DFT results

PBEsol predicts that the La_Y defect in In3N6Sc2Y [P4/mmm, #123] (1 out of 4) has a substitution energy of 2.21 eV.

r2SCAN predicts that the Sc_Nb defect in NbS (niobium(II) sulfide) [P-3m1, #164] (1 out of 18) (remark: doubtful: it includes the strain energy of another functional's geometry) has a substitution energy of -2.08 eV.

r2SCAN+SOC gives the Sb_Se defect (3-fold site) in Se3V2 [P2_1/m, #11] (1 out of 18) (remark: doubtful: it includes the strain energy of another functional's geometry) a substitution energy of 1.96 eV.

PBEsol predicts that the Pt_Ir defect in InIr4Se8 [I-4m2, #119] (1 out of 8) has a substitution energy of -0.51 eV.

HSE06 predicts that Cd substituting for In (next to 4 As) in In5As3S3 [Pm] (1 in 15) has a substitution energy of 1.19 eV.

HSE06+D3(BJ) predicts that the P_Te defect in TeV2 [P4/nmm, #129] (1 out of 8) has a substitution energy of -0.46 eV.

HSE06 gives the Au_Sn defect in Al4O7Sn [Pmn2_1, #31] (1 out of 4) a substitution energy of 4.51 eV.

r2SCAN+rVV10 gives the Ir_Rh defect (site 2 of 2) in P2Rh2Sr [P3_221, #154] (1 out of 12) a substitution energy of 0.14 eV.